At the PET-OMAD-S (machine-learned potential) level, Ti3Nb3C4N2 in P4mm shows an E_form of -1.08 eV/atom.
At the LDA level, orthorhombic OTiVZr in Immm shows an E_form of -1.48 eV/atom.
According to MACE-MPA-0 (machine-learned potential), Pb2HfO4 in P42/mbc has an elastic modulus C44 of 17.53 GPa and a Poisson's ratio from the Hill-averaged bulk and shear moduli of 0.383.
At the PET-OMat-S+D3(BJ) (machine-learned potential) level, monoclinic GeHgLi₂S₂Se₂ in C2 (remark: without LO-TO splitting) shows an ω_max(Γ) of 422 cm^-1.